{"compound": "Zr8Al4Fe3YCa12Si4O48", "space_group": "C2, #5", "method": "r²SCAN+U", "remark": "the magnetic order is undecided", "net magnetization [μ_B/atom]": 0.06}
{"compound": "K3TeCl", "space_group": "P21/m, #11", "method": "r²SCAN+rVV10", "net magnetization [μ_B/atom]": 0.00}
{"compound": "CuNb2Si2", "space_group": "C2/m, #12", "method": "r2SCAN", "net magnetization [μ_B/atom]": 0.00}
{"compound": "NaGaO2", "space_group": "R-3m", "method": "r²SCAN+rVV10", "net magnetization [μ_B/atom]": 0.00}
{"compound": "MnN2O6", "space_group": "Pa-3, #205", "method": "HSE06+D3", "remark": "the magnetic order is undecided", "net magnetization [μ_B/atom]": 0.00}
{"compound": "MgLa2BaO5", "space_group": "I4/mcm, #140", "method": "r²SCAN+rVV10", "net magnetization [μ_B/atom]": 0.00}
{"compound": "V4Ca3O13", "space_group": "C2/c, #15", "method": "r2SCAN", "net magnetization [μ_B/atom]": 0.00}
{"compound": "Ga2Ca3O6", "space_group": "I4/mmm, #139", "method": "r2SCAN", "net magnetization [μ_B/atom]": 0.00}
{"compound": "kesterite ZnCu2SiSe4", "method": "HSE06+D3", "net magnetization [μ_B/atom]": 0.00}
{"compound": "Gd3V2N6", "space_group": "I4/mmm", "method": "r2SCAN", "remark": "the magnetic order is undecided", "net magnetization [μ_B/atom]": 0.00}
{"compound": "Ca4Ti4O11", "space_group": "Pm", "method": "r2SCAN", "net magnetization [μ_B/atom]": 0.11}
{"compound": "GaY2P", "space_group": "Cmcm, #63", "method": "HSE06", "net magnetization [μ_B/atom]": 0.00}